{"compound": "HfZrMoIr(110)", "space_group": "F-43m", "system": "9.2 Å film", "method": "hybrid DFT (HSE06)", "work function [eV]": 4.19}
{"compound": "MoRu7(11-20)", "space_group": "P-6m2", "system": "5.4 Å film", "method": "DFT-PBEsol", "work function [eV]": 4.53}
{"compound": "Co3PdNi6(010)", "space_group": "P2_1/m", "system": "7.0 Å film", "method": "DFT-PBEsol", "work function [eV]": 4.94}
{"compound": "Sc4Co2Au", "system": "(0001) film, about 14 Å thick (on the ordered crystal's own axes), with Ti for the outermost Sc", "method": "DFT-PBEsol", "remark": "doubtful", "work function [eV]": 3.16}
{"compound": "La6GaSn2", "system": "(10-10) film, about 7 Å thick (on the ordered crystal's own axes), with Sc for the outermost La", "method": "DFT-PBEsol", "work function [eV]": 3.33}
{"compound": "Ti2Nb", "system": "(001) film, about 13 Å thick, with Ta for the outermost Ti", "method": "DFT (LDA)", "work function [eV]": 3.98}
{"compound": "Co2AgAl(11-20)", "space_group": "P3m1", "system": "6.7 Å film", "method": "r2SCAN+rVV10", "work function [eV]": 4.34}
{"compound": "YAu2In", "system": "(110) film, about 7 Å thick, with Hg for the outermost Au", "method": "HISS", "work function [eV]": 4.34}
{"compound": "Sc2InSe", "space_group": "R-3m", "system": "(11-20) surface, 5.4 Å film", "method": "DFT (LDA)", "work function [eV]": 3.54}
{"compound": "Ca2Ag6Zn(0001)", "space_group": "P-3m1", "system": "12.1 Å film", "method": "HSE12s", "work function [eV]": 3.96}
{"compound": "TaNb3Mo(100)", "space_group": "P-1", "system": "10.3 Å film", "method": "hybrid DFT (HSE06)", "work function [eV]": 3.76}
{"compound": "MnFe2Ni3", "space_group": "P4/nmm", "system": "(100) surface, 10.4 Å film", "method": "hybrid DFT (HSE06)", "work function [eV]": 4.26}